First-principles data

## Al4AuPt (P4/mmm), neutral missing Al atom (v_Al), supercell of 24 atoms
MS-B86bl results
average DOS within approximately ±0.4 eV of the Fermi level: 0.344 states/eV per atom

## NbRhSi (Pnma), Co substitutional on Rh (Co_Rh), 1/8 substitution
SevenNet-0 (machine-learned potential) results
substitutional energy: 0.52 eV

## Ca2P3Pd2Pt2 (I-4m2)
PET-MAD-S 1.6 (machine-learned potential) results
V/N: 17.9 A^3/atom

## Si6VW2 (I4/mmm), (110) face, 6.7 Å thick
DFT (r2SCAN) results
surface energy σ: 2.36 J/m²

## Ag2Au (I4/mmm), neutral missing Ag atom (v_Ag), 27-atom simulation cell, Au-rich chemical potentials
r²SCAN+SOC results
remark: doubtful: it includes the strain energy of another functional's geometry
energy of formation: 0.64 eV

## GePdPt (I-4m2), (100) face, 4.0 Å thick
rVV10 results
theoretical bandgap energy: 0.00 eV

## B4PAs2Sb (Cm), (010) surface, 5.1 Å film
DFT (r2SCAN) results
surface energy σ: 1.50 J/m²

## CuNi2Pd2 (Cmcm)
hybrid DFT (HSE06) results
remark: doubtful: the cell isn't fully relaxed
average DOS within approximately ±0.4 eV of the Fermi level: 0.285 states/eV per atom
spin polarization ratio near the Fermi energy: -26.30 %
largest single-site spin moment (m_max): 0.996 μ_B